| Crystal | Symmetry | Case | Functional | Remark | Result |
|---|---|---|---|---|---|
| hydrogen-passivated Si(111) surface with one H per outermost Si atom | - | Ru atom (bonded to 4 O) of intact adsorbed RuO4, coverage 0.87 × 10¹⁴ cm⁻² | r2SCAN+rVV10 | at best metastable, as a reacted form is lower; a bond of the surface opens | shortest Ru–O bond length 1.67 Å; longest Ru–O bond 1.90 Å; Δz above the uppermost heavy atom of the adsorbate-free surface 3.1 Å |
| 1T-NiTe2 | P-3m1 | r2SCAN structure | r2SCAN + Boltzmann transport with a constant mean free path | not checked against measurements; without dispersion, so weakly bound layers or chains may lie too far apart | three-axis average of the transverse orbital MR at a field-mean free path product of 100 T nm 1.8 %; three-axis average of the transverse orbital MR at a field-mean free path product of 1000 T nm 50 %; longitudinal Lorentz-force magnetoresistance Δρ/ρ0 (three-axis mean, B × mean free path = 100 T nm) 1.1 %; longitudinal Lorentz-force magnetoresistance Δρ/ρ0 (three-axis mean, B × mean free path = 1000 T nm) 29 % |
| aqueous cleavage of the Si-O bond of Si(OSi(OH)3)2(OH)-OSi(OH)3 (a cluster model of SiO2) by HF2⁻ | - | explicit solvation by 3 further H2O, 1 mol dm⁻³ etchant, by an associative mechanism | ωB97M-V/SMD//B3LYP-D4 | this method missed its lab check | contribution of the gas-phase electronic energy to Δ‡G at T = 25 °C 43.0 kJ/mol; continuum solvation component of the Gibbs free energy barrier at 25 °C 5.1 kJ/mol; ZPE part of the Gibbs barrier (25 °C) -0.3 kJ/mol; ΔH_therm contribution to ΔG‡(25 °C) -3.1 kJ/mol; activation entropy term −TΔS‡ at 25 °C 7.5 kJ/mol |
| clean Pt(111) | - | reaction Mo(NMe2)4 → C8H23MoN4* + H* (by C-H scission; Mo(NMe2)4 = tetrakis(dimethylamido)molybdenum), 1.07 nm² periodic slab, gas held at 10 Pa | transition-state theory on optB88-vdW//r2SCAN+rVV10 | r2SCAN+rVV10 missed its lab check on sticking probabilities; assumes that the H is carried off; its electronic state is in doubt; with estimated vibrations | log10 of the net rate per site in s⁻¹ at 150 °C, for this reaction in the absence of competing ones 4.2; log10 of the net rate per site in s⁻¹ at 250 °C, for this reaction in the absence of competing ones 4.1; log10 of the net rate per site in s⁻¹ at 350 °C, for this reaction in the absence of competing ones 4.1; log10 of the net rate per site in s⁻¹ at 450 °C, for this reaction in the absence of competing ones 4.1 |
| SiBrCl_ads → SiBr_ads + Cl_ads on silicon-terminated TiSi₂(111) with the C54 structure | - | - | r2SCAN+rVV10//rev-vdW-DF2 | not checked against measurements | reaction energy with each species adsorbed separately 0.15 eV |
| fcc nickel hydride | - | - | RPBE + Boltzmann transport with electron-phonon scattering | the same calculation in r2SCAN missed its lab check on Hall coefficients for a constant mean free path | ordinary low-field Hall coefficient RH at 295 K (negative for electrons) -0.183 ×10⁻¹⁰ m³/C; μ_Hall (T = 295 K, e-ph scattering only) 3.1 cm2/V·s |
| SiBr₂CH₃* dissociation into CH₃* + SiBr₂* on the silicon-terminated (210) surface of TiSi (b < c < a setting) | - | - | rev-vdW-DF2 | not checked against measurements | reaction energy with each species adsorbed separately 0.60 eV |
| the reaction Rh(CH2CHCHCH2)Cp(g) + 9 O2(g) → Rh(s) + 9 CO2(g) + 11/2 H2(g) | - | - | optB88-vdW//rev-vdW-DF2 | this method missed its lab check, putting depositions too far uphill | ΔE_rxn (electronic) -36.98 eV; free energy of reaction, ΔGr, at 200 °C and a partial pressure of 1 bar for each gas -39.94 eV; free energy of reaction, ΔGr, at 300 °C and a partial pressure of 1 bar for each gas -40.41 eV; free energy of reaction, ΔGr, at 400 °C and a partial pressure of 1 bar for each gas -40.91 eV |
| the aqueous cleavage of the Si-C bond of Si(OH)F2-CH2SiH3 (a cluster model of SiC or SiCO) by OH⁻ | - | 3 further explicit waters, etchant at 1 mol/L, associative path | LC-ωPBE-D3(BJ)/SMD//B3LYP-D4 | this method missed its lab check | ΔG(separated reactants → reactant complex) at 25 °C -23.9 kJ/mol; ΔG_TS1 vs. isolated reactants (Si–O bond making plus 2 H transfers, T = 25 °C) 34.4 kJ/mol; free energy ΔG of the reaction intermediate referenced to infinitely separated reactants (adduct, 25 °C) -31.3 kJ/mol; G_rel(TS2) at 25 °C (Si–C bond rupture and H transfer, separated reactants = 0) 105.7 kJ/mol; product-complex free energy at 25 °C, referenced to the free reactants -105.0 kJ/mol |
| a-Ga-Zn-O (cation ratio Ga:Zn = 5:1) | - | Ga atom (bonded to 5 O; 2.57 Å from the defect) at interstitial H (charge +1; as a hydroxyl; nearest metals Zn at 2.4 Å, Ga at 2.6 Å, Ga at 2.6 Å, Zn at 2.8 Å and Zn at 2.8 Å) | r²SCAN | such values missed their lab check; a learned potential made the glass | ⁷¹Ga quadrupolar coupling constant C_Q 8.4 MHz; quadrupole asymmetry parameter η 0.52 |
| m-ZrO₂(-111) hydroxylated with 4.5 bridging OH nm⁻² | - | reaction [C6H6N]* + Ru(EtCp)2 → EtCp* + [C6H6N]Ru(EtCp)* (Ru(EtCp)2 = bis(ethylcyclopentadienyl)ruthenium) at a full inhibitor layer of aniline (bound by aniline + OH* → C6H6N* + H2O; 2.3 per nm²), 1.33 nm² periodic slab, gas held at 10 Pa | transition-state theory on optB88-vdW//r2SCAN+rVV10 | not checked against measurements; from a constrained structure, not a true saddle; with estimated vibrations | log10 k_fwd (k_fwd in s⁻¹, adsorbed reactant) at 250 °C -5.6 |
| H-saturated Si₀.₅Ge₀.₅(100)-(2×1) with one H per dimerized surface atom | - | band of the Si-H stretch of SiH bonded to two Ge and Si (one mode per cell) at the reacting site after the step Si-H* + Hf(NMe2)4 → Si-Hf(NMe2)3* + HNMe2, cell covering 1.2 square nanometres | r2SCAN+rVV10 | not checked against measurements; this method's intensities are noisy on Si and Ge, and weak ones by twofold or more; one random arrangement of the alloy; the product may have lower forms | integrated IR absorption intensity per cell, polarised along the surface normal 21 km/mol |
| adsorbed TaF₅ + adsorbed H → adsorbed TaF₄ + adsorbed HF on Al-terminated Al₃Ta(110) | - | - | harmonic transition-state theory on rev-vdW-DF2 | this method missed its lab check on barriers; the saddle has no imaginary mode on a rigid slab | log10(kf/s⁻¹) at 200 °C, per site at unit coverages -4.8; log10(kf/s⁻¹) at 300 °C, per site at unit coverages -1.7; log10(kf/s⁻¹) at 400 °C, per site at unit coverages 0.4; log10 of the backward rate constant in site⁻¹ s⁻¹ at 300 °C and unit coverages 6.8 |
| amorphous In-Ga oxide (In:Ga = 3:1) | - | O atom (bonded to 3 In at 2.04 to 2.07 Å), defect-free, quenched sample 3 | LAK on r2SCAN geometries | such values missed their lab check; a learned potential made the glass | ¹⁷O QCC (C_Q) 5.34 MHz |
| Cu₂O(100) with a bridging OH density of 5.6 nm⁻², as a model of the native oxide on Cu | - | reaction WCl5 → WCl4* + Cl* (with one of the surface's O pulled off it and onto the W, so that the unit has no bond to the surface), cell footprint 1.43 nm² | optB88-vdW//r2SCAN+rVV10 | not checked against measurements; other bonds change too | ΔE_rxn (separated reactants → adsorbed products) -2.15 eV |
| gaseous Si(OtBu) | - | name: (tert-butoxo)silicon | PBE0-D3(BJ)//ωB97X-D3(BJ) | not checked against measurements | vertical IE 6.46 eV; ionization energy (adiabatic) 5.98 eV; vertical electron affinity EA_v 0.34 eV; EA (adiabatic) 0.51 eV; VDE of the anion 0.64 eV |
| chlorine-covered silicon (001)-2×1 surface with a single subsurface carbon atom immediately under the reacting site | - | reaction SiCl2(g) + Cl* → SiCl3* (insertion in a surface bond) at a surface Si atom, cell cross-section 2.36 nm² parallel to the surface | transition-state theory on ωB97M-V//r2SCAN+rVV10 with a CCSD(T) cluster correction | not checked against measurements | log₁₀ of the first-order rate constant for reaction from the adsorbed state, in s⁻¹, at 800 °C 9.1 |
| CH₃C(O)CHC(CH₂)O* → CH₃CCHC(CH₂)O* + O* on Si-precovered Co/Si-terminated CoSi(100) (15.4 Si/nm²) | - | 1.17 nm² of surface per periodic cell | r2SCAN+rVV10//rev-vdW-DF2 | the same calculation in rev-vdW-DF2 missed its lab check on clean surfaces' barriers; the surface itself rearranges; the layer rearranges into a higher form than its reference, and a lower one may exist; the slab's lower magnetic state isn't used | activation barrier for the back reaction starting from separately adsorbed products 1.54 eV; ETS(covered) − ETS(clean), both relative to the gas phase -1.05 eV |
| beta-ZrSi | Cmcm | - | PBEsol | not checked against measurements | AFS (sum of spin-up and spin-down) 13.5 Å⁻²; average carrier speed at the Fermi level 6.17 ×10⁵ m/s; N(EF) 0.250 states/(eV atom) |
| perovskite-type SrHfO₃ co-doped on the Hf sublattice with 1 Al and 1 Nb per 8 formula units | - | lowest-energy config. found, stress = 0, SG P-1, pseudocubic a ≤ b ≤ c | PBEsol on r2SCAN+rVV10 geometries | this method missed its lab check | optical dielectric constant ε_opt (E ∥ a) 4.54; optical dielectric constant along the b axis 4.53; ε^∞_cc 4.54 |
| Ge(100)-(2×1), with one H on each dimer atom | - | band of the skeletal bend at N bonded to two C and Hf (mixed with the skeletal bend at Hf bonded to Ge and three N; the 2nd highest in wavenumber of 3 such; one mode per cell) at the reacting site after the step Ge-H* + Hf(NEtMe)4 → Ge-Hf(NEtMe)3* + HNEtMe, 1.3 nm² cell | PBEsol | the product may have lower forms | harmonic vibrational frequency 406 1/cm |
| amorphous indium gallium zinc oxide with an atomic ratio of In:Ga:Zn = 4:2:3 | - | O atom (bonded to 3 In and 1 Ga; to 3 In without the defect; 2.74 Å from the defect) at an O vacancy holding one H (charge -1; as H on metal; the missing O was bonded to 2 In and 1 Ga; nearest metals In at 1.9 Å, In at 2.1 Å, Ga at 2.9 Å, In at 3.1 Å and Ga at 3.2 Å) | r²SCAN | not checked against measurements; a learned potential made the glass; it may ionize in a larger cell; metals trap two of the electrons, and in HSE06 such forms are almost never as stable as charge +1; includes a lasting rearrangement of the glass; without the cell's charged background, about 0.2 eV higher per unit of positive charge; with the core hole its sign may differ | initial-state chemical shift of the O 1s binding energy from its mean in the defect-free film 0.36 eV; initial-state chemical shift of the O 1s XPS binding energy from the same atom's defect-free value 0.73 eV |
| H-transfer step from adsorbed CH₃C(CH)C(CH₃)CHO to the Ru(10-15) surface, CH₃C(CH)C(CH₃)CHO* → CH₃C(C)C(CH₃)CHO* + H* | - | - | rev-vdW-DF2 | - | length of the breaking C-H bond in the transition state 1.50 Å; magnitude of the TS imaginary frequency with the slab atoms held fixed 700 1/cm; transition-state net Bader charge of the adsorbate -1.02 e; ZPE correction to Ea,fwd -0.17 eV |
| amorphous indium gallium zinc oxide with an atomic ratio of In:Ga:Zn = 3:1:2 | - | O atom (bonded to 2 In, 1 Ga and 1 Zn; 3.29 Å from the defect) at an O vacancy (charge 0; the missing O was bonded to 2 In and 1 Ga; nearest metals In at 1.7 Å, In at 2.3 Å, Ga at 2.4 Å, Ga at 3.1 Å and Zn at 3.5 Å) | HSE06 on r2SCAN geometries | such values missed their lab check; a learned potential made the glass; it may ionize in a larger cell; the sign means little, as η is near 1 | ¹⁷O QCC (C_Q) 1.91 MHz |